We ran HISS on O interstitial in amorphous In₂O₃ (site in which it sits as a peroxide ion with charge 0, the two O atoms having In neighbours at 2.16, 2.22 Å and at 2.11, 2.33, 2.53 Å respectively, Fermi level at E_CBM, μ_O = ½E_tot(O₂)) (remark: a learned potential made the glass; not checked against measurements, and a related check on crystals missed; a single hole may be bound too weakly; one site in one model) and found that its E_form, charge state -1 is -0.10 eV.
We ran r2SCAN+rVV10 on rescaled rev-vdW-DF2 geometries on atomic hydrogen occupying a subsurface interstice of aluminum/ruthenium-terminated RuAl(110) (H areal density 1.3 nm⁻², energetically preferred site in the top 2.15 Å of the solid) (remark: the same calculation in rev-vdW-DF2 missed its lab check on pure metals; the slab may have a lower magnetic state) and found that its absorption energy per H atom with respect to H₂ gas (negative when exothermic) is 0.30 eV and its energy relative to adsorbed H is 1.10 eV.